| formula | case | theory | remark | charge state of lowest formation energy over the whole Si band gap [e] |
|---|---|---|---|---|
| V_O defect in the interface region of Si4O5N2 on Si(001) | a-Si4O5N2 side, 4.8 Å from interface 2, site with 2 Si nearest neighbors | TASK | one site in one model; shallow levels aren't counted | 0.00 |
| complex of H with a Si dangling bond (three Si neighbors) in the vicinity of the Si(001)/HfSiO4 interface | depth 0.7 Å in the Si, upper (001) face against HfSiO4, interface 1 | r2SCAN meta-GGA | one site in one model; shallow levels aren't counted; a lower structure may be missing | 0.00 |
| regular Si-Si bond with added H and F near the interface of nitrided SiO2 on Si(001) | in the silicon, 1.2 Å away from interface 1 | r2SCAN meta-GGA | one site in one model; shallow levels aren't counted | 0.00 |